BiMoF6 [R-3] was studied in PBEsol, where its G_H equals 12.12 GPa, its aggregate Young's modulus Y (VRH) equals 25.02 GPa, its elastic constant C11 equals 21.66 GPa, its elastic constant C12 equals -7.87 GPa, its elastic constant C13 equals 11.44 GPa and its elastic constant C33 equals 34.85 GPa. Within PBEsol, ZnCuHf4(110) surface [P4/mmm] (thickness t = 8.9 Å) is found to have an average DOS within approximately ±0.2 eV of the Fermi level of 1.095 states/eV per atom. Within PBEsol+DMFT, GaMn4Ge [Cmcm] is found to have a maximum dynamically screened moment of a d shell in the paramagnetic state of 3.479 μ_B and a largest instantaneous d-shell magnetic moment of 3.641 μ_B. A (101) film of Ti3Mo2Zn (about 9 Å thick ({310} on the underlying cubic axes)) was studied in PBEsol, where its average DOS within approximately ±0.2 eV of the Fermi level equals 1.132 states/eV per atom. Within r²SCAN+SOC, Al3AgCu3 [P1] is found to have an average DOS within approximately ±0.4 eV of the Fermi level of 0.263 states/eV per atom and an Ag4Al3–Cu4Al3 mixing energy (R3 endmembers as reference) of 27.69 meV atom⁻¹. A substitutional Ga impurity at the Al site (Ga_Al) in AlIn5As6 [C2] (substituted fraction x = 1/4) was studied in r2SCAN, where its energy of substitution equals 0.4 eV. Within r2SCAN, V2Se3 [P2_1/m] is found to have a ΔE_f of -0.8 eV atom⁻¹. Within SevenNet-l3i5 (machine-learned potential), ordered Zr0.75Ti0.25O2 [Cm] is found to have a cell volume per atom of 15 Å³/atom.